First-principles data

Task: estimate the r²SCAN+rVV10 result for a C atom (bonded to 3 F and C; one of 2 alike) of intact adsorbed hexafluoroacetylacetone (enol) on bare TiO₂ anatase (101) surface (coverage 0.86 × 10¹⁴ cm⁻²) (remark: at best metastable, as a reacted form is lower).
Answer: smallest bonded C–F distance 1.32 angstrom, longest C-F bond distance 1.39 angstrom, C–C bond length 1.51 angstrom and z coordinate relative to the highest non-hydrogen atom of the slab without adsorbate 2.4 angstrom

Task: estimate the r²SCAN+rVV10 result for a C atom (in C5HF6O2; bonded to 3 F and C; one of 2 alike) of reacted hexafluoroacetylacetone (enol) (split into C5HF6O2 (on Zn) and H (on O)) on fluorinated wurtzite ZnO(10-10), with 11.9 F per nm² (coverage 0.75 per nm²) (remark: the surface is metastable, as it has a lower form; other products may be lower).
Answer: smallest bonded C–F distance 1.33 angstrom, longest C-F bond distance 1.34 angstrom, C–C bond length 1.54 angstrom and z coordinate relative to the highest non-hydrogen atom of the slab without adsorbate 1.8 angstrom